Calculated properties

HSE predicts that Ge_Zn + H near the interface of amorphous HfO2 on amorphous InGaZn4O7 (2.3 Å into the a-InGaZn4O7 from interface 1) (remark: one site in one model; binding against interstitial H probably comes from the glass's unlike sites, not an attraction; not checked against measurements) has an Eb(H) referenced to H interstitial 5.8 Å inside a-InGaZn4O7, bound > 0, EF = midgap of a-InGaZn4O7 of 0.65 eV.